Simulation summary

- tetragonal Ca3Ag2Zn (P4/mmm), (110) facet, film thickness 7.7 Å: HSE06 work function Φ 3.0 eV
- Nb4VMn5 (P4/mmm), (110) surface, 6.3 Å film: r²SCAN+rVV10 (remark: doubtful) work function Φ 4.5 eV
- Hf4CoAg (P4/mmm), (101) surface, 9.1 Å film: r2SCAN (remark: doubtful) work function Φ 3.2 eV
- PdGaAl (I4mm), (100) surface, 10.0 Å film: HISS work function Φ 4.5 eV
- rhombohedral LaNiSi2 (R-3m), (11-20) facet, film thickness 5.9 Å: AM05 work function Φ 3.3 eV
- Hf2TiSe6, Sb substituting for Ti in a sheet, 1 in 4: HSE06 work function Φ 6.0 eV
- orthorhombic Hf2InB2 (Cmmm), (110) facet, film thickness 6.1 Å: HSE06 work function Φ 3.7 eV
- tetragonal YZnNiGe2 (I-4m2), (100) facet, film thickness 8.0 Å: LDA work function Φ 4.3 eV
- trigonal MgIn6Sn2 (P-3m1), (11-20) facet, film thickness 5.2 Å: PBEsol (remark: doubtful) work function Φ 4.2 eV
- monoclinic Zr2VN2 (C2/m), (110) facet, film thickness 8.2 Å: r²SCAN+rVV10 work function Φ 3.0 eV
- tetragonal Sc2HfIn3 (P4/mmm), (101) facet, film thickness 6.1 Å: HSE06 work function Φ 3.7 eV
- tetragonal V4MoMn5 (P4/mmm), (110) facet, film thickness 6.0 Å: PBEsol (remark: doubtful) work function Φ 4.8 eV
- orthorhombic Hf6CoPd2 (Amm2), (010) facet, film thickness 20.6 Å: r²SCAN+rVV10 work function Φ 4.3 eV
- monoclinic Zr3Au2Zn4 (C2/m), (001) facet, film thickness 7.0 Å: PBEsol work function Φ 4.2 eV
- rhombohedral LaPdAg2In4 (R-3m), (10-10) facet, film thickness 5.4 Å: AM05 work function Φ 3.5 eV
- CrB-type yttrium monosilicide, (001) facet, film thickness 5.7 Å: HSE06 work function Φ 3.1 eV
- monoclinic MgZr2 (C2/m), (10-11) facet, film thickness 10.9 Å: r2SCAN work function Φ 3.8 eV
- tetragonal ZrNbSn (I4/mmm), (001) facet, film thickness 15.4 Å: PBEsol work function Φ 3.7 eV
- tetragonal TiTaWRu (P4mm), (110) facet, film thickness 8.9 Å: r²SCAN+rVV10 work function Φ 4.7 eV
- tetragonal V4Ru4Ni5 (I4/m), (100) facet, film thickness 9.2 Å: r²SCAN+rVV10 work function Φ 4.4 eV
- tetragonal AgAl3 (P4/nmm), (110) facet, film thickness 10.2 Å: PBEsol work function Φ 4.5 eV
- rhombohedral Ti2Au2C (R-3m), (11-20) facet, film thickness 10.6 Å: LDA work function Φ 3.8 eV
- VCdI4, neutral vanadium vacancy defect in a sheet, 36 atoms per supercell: PBEsol work function Φ 5.1 eV
- tetragonal MnCo5Ga4 (P4/mmm), (110) facet, film thickness 8.0 Å: BEEF-vdW work function Φ 5.0 eV
- inverse Heusler Mn2CoGa (F-43m), (110) surface, 8.0 Å film: PBEsol (remark: doubtful) work function Φ 4.7 eV
- monoclinic RhCuSe4 (P2/m), (100) facet, film thickness 9.6 Å: PBEsol work function Φ 5.6 eV
- MgNi2In, (10-10) film, roughly 11 angstroms thick, using the ordered phase's crystallographic axes, outermost indium atoms replaced by gallium: LDA work function Φ 4.6 eV
- CaIrGaAl (R3m), (11-20) surface, 17.1 Å film: LDA work function Φ 4.3 eV
- CaLaPdAu, (110) film, about 10 Å thick: SOGGA work function Φ 2.7 eV
- tetragonal Ta8Ag (I4/mmm), (110) facet, film thickness 13.6 Å: r2SCAN work function Φ 4.8 eV
- hexagonal Zr2NiAsP (P6_3/mmc), (11-20) facet, film thickness 3.8 Å: HSE06 work function Φ 4.1 eV
- Mo2C (molybdenum hemicarbide), (11-20) film, about 10 Å thick, with tungsten in place of the outermost molybdenum: HSE06 work function Φ 4.2 eV